First-principles data

formula & system & theory & remark & result \\
\hline
OH-terminated amorphous SiO$_2$ (4.1 OH nm⁻²) & reaction Al(iBu)3 → AlC8H18* + C4H9* (Al(iBu)3 = triisobutylaluminium), surface cell area 1.45 nm² & ωB97M-V//r²SCAN+rVV10 & r2SCAN+rVV10 missed its lab check on barriers; one patch of a glass that a learned potential made; the slab has a lower form & activation barrier (from the adsorbed state) 1.26 eV; transition-state energy (relative to the separated reactants) -0.25 eV \\
Cl-covered Si(111) & reaction SiH3(g) + Cl* → SiH3Cl(g) (abstraction by a radical) at a surface Si atom, 1.15 nm² cell & HSE06-D3(BJ)//r²SCAN+rVV10 with a ωB97M-V cluster correction & r2SCAN+rVV10 missed its lab check on barriers; a barrierless path may exist & activation barrier (from the adsorbed state) 0.28 eV; transition-state energy (relative to the separated reactants) 0.12 eV; reverse barrier (from the adsorbed products) 1.03 eV; overall barrier (largest rise from any state to a later one, desorption included) 0.34 eV \\